Simulation summary

With LAK on r2SCAN geometries, we obtain for an O atom (bonded to 2 Ga and 1 Zn; 3.84 Å from the defect) at an O vacancy (charge 0; the missing O was bonded to 1 In, 1 Ga and 1 Zn; nearest metals In at 1.7 Å, Ga at 1.7 Å, Zn at 2.4 Å, Ga at 3.0 Å and Zn at 3.7 Å) in amorphous InGaZnO4 of low density (4.75 g/cm³) (remark: such values missed their lab check; a learned potential made the glass) a ¹⁷O quadrupole coupling C_Q (eQV_zz/h) of 4.36 MHz.